Calculated properties

C14 HfAl2 in P6_3/mmc, (0001) plane strained biaxially by +3%, remaining dimensions unchanged by AM05 -> calculated energy band gap 0.00 eV
As3 Nb8 P5 in Cm, +3% (001) biaxial strain by PET-OMat-S (machine-learned potential) -> volume per atom 17.4 Å³/atom
Ge2 Nb1 Zr1 in Immm by MACE-MPA-0 (machine-learned potential) -> incompressibility 149 GPa
Cs1 O8 P2 Sb1 in P-3 by DFT-PBEsol -> mh* (harmonic average over directions) 2.318 m_e